Calculated properties

ordered BaTe0.5Se0.375S0.125 (space group R-3m) | r2SCAN+rVV10 | bulk modulus: 37 GPa
NaMgIrH4 (space group P21/m) | r²SCAN | electrons per atom (filled shells, Ir 5d): 8.3 | band centre from the valence band top (filled shells, Ir 5d): -2.94 eV | electrons per atom (filled shells, H 1s): 1.3 | band centre from the valence band top (filled shells, H 1s): -5.01 eV
NbVGeC (space group P-3m1) | r²SCAN | states at the Fermi level: 0.50 per eV per atom
La3PtNTe (space group P21/m) | r2SCAN+rVV10 | shear modulus: 19.9 GPa | Young's modulus: 51.8 GPa | Poisson ratio: 0.30 | density: 6.84 g/cm³ | hydrostatic bulk modulus: 43.0 GPa | universal anisotropy index: 0.27
Pd15Zn4Bi (space group P4/mmm) | r²SCAN | permittivity at 633 nm (ε1): -7.1 | permittivity at 633 nm (ε2): 23
CdZnTe2 (space group Cm) | r2SCAN+rVV10 | elastic constant (C46): 5.4 GPa
Tl2CeNpO6 (space group Fm-3m) | r²SCAN | volume: 16.3 Å³ per atom
La2Ni3RuSb4 (space group P-4m2) | r²SCAN | elastic constant (C11): 152 GPa | elastic constant (C12): 82.4 GPa | elastic constant (C13): 85.1 GPa | elastic constant (C33): 162 GPa | elastic constant (C44): 49.2 GPa | elastic constant (C66): 50.1 GPa
Nb3Mn8Fe (space group P3m1) | r²SCAN | nearest neighbours (Mn–Mn): 2.38 Å | nearest neighbours (Nb–Mn): 2.82 Å | nearest neighbours (Nb–Fe): 2.83 Å
Hf4MoPd (space group P4/mmm) | r²SCAN | field gradient Vzz (Mo): 5.08 ×10²¹ V/m² | field gradient's asymmetry (Mo): 0.00 | quadrupole coupling size (Mo): 2.70 MHz | highest NQR line (Mo): 0.811 MHz | field gradient Vzz (Pd): -6.92 ×10²¹ V/m² | field gradient's asymmetry (Pd): 0.00
Bi6SnTe10 (space group R-3m) | r2SCAN+rVV10 | field gradient Vzz (Sn): 0.62 ×10²¹ V/m² | field gradient's asymmetry (Sn): 0.00
ZrNi2As (space group P63/mmc) | r²SCAN | elastic constant (C11): 281 GPa | elastic constant (C12): 163 GPa | elastic constant (C13): 108 GPa | elastic constant (C33): 265 GPa | elastic constant (C44): 77.6 GPa